DFT results

formula & symmetry & system & method & result \\
\hline
Cs$_6$PtTe$_2$ & P$\bar{6}$2m & - & HSE06 hybrid DFT & computed E$_{gap}$ 2.3 eV \\
ZrNI & C2/c & - & HSE06 hybrid DFT & computed smallest direct band-gap energy E$_g$,dir 2.59 eV \\
YZrSe$_2$ & R$\bar{3}$m & - & DFT (PBEsol) & formation energy from the elements -1.5 eV per atom \\
CsScO$_2$ & R3m & - & DFT (PBEsol) & volume 16 Å³ per atom \\
Pt$_2$BeSi$_3$ & P$\bar{4}$m2 & - & r2SCAN meta-GGA & formation energy from the elements -0.5 eV per atom \\
ThNBr & P4/nmm & - & r2SCAN+rVV10 & theoretical density 8.52 g/cm³; decomposition energy ΔE$_d$ (compound minus competing phases) -339 meV atom⁻¹; cohesive energy E$_c$ 6.48 eV per atom \\
Sc$_2$(CN$_2$)$_3$ & P6/mmm & - & r2SCAN meta-GGA & theoretical density 2.11 g/cm³; cohesive energy E$_c$ 6.24 eV per atom \\
Sr$_2$ScPd$_7$P$_3$ & I$\bar{4}$m2 & - & r2SCAN, from the optical spectrum & Drude plasma frequency 3.06 eV \\
Mg$_2$MnSbN & P4/mmm & element: Mn & PBEsol+U+V (U and V by linear response) & maximum atomic moment m$_{max}$ within PBEsol+U+V 4.00 μB \\
PdBi$_2$ & I4/mmm & - & r2SCAN+rVV10, for the best-conducting or the mean polarisation & energy ħω_pl of the lowest plasma resonance (highest-conductivity or mean polarisation) 13.81 eV \\
LiBaAuSb2 & P4/nmm & - & DFT (PBE) & net spin moment 0.0 μ_B/atom \\
YRhBi & F$\bar{4}$3m & - & PBEsol with the coupling to phonons & Sommerfeld coefficient 10.66 mJ/(mol K²) \\